DFT results

1. SnTiBa₂O₆ (Pmm2): HSE06 calculated bandgap energy 3.8 eV
2. Ni2In-type Co₂Ge: revPBE calculated bandgap energy 0.0 eV; vs lab value: band gap = 0 eV (hexagonal, metallic, no gap)
3. ZnMg₅O₆ (P6̄m2): r2SCAN+D4 calculated bandgap energy 3.3 eV
4. SbYS₃ (R3c), under 0.5 GPa: PBEsol calculated bandgap energy 1.2 eV
5. ordered In₀.₅Ga₀.₅AlO₃ (Pm): HSE06@PBE calculated bandgap energy 4.2 eV
6. pre-perovskite TiPbO₃, (001)-plane biaxial strain: +3.6%: PW91 calculated bandgap energy 2.4 eV
7. Mo₂TiReTe₈ (Pmm2): rVV10 calculated bandgap energy 0.0 eV
8. HfPb₃F₁₀ (Pmmm): PBE calculated bandgap energy 3.2 eV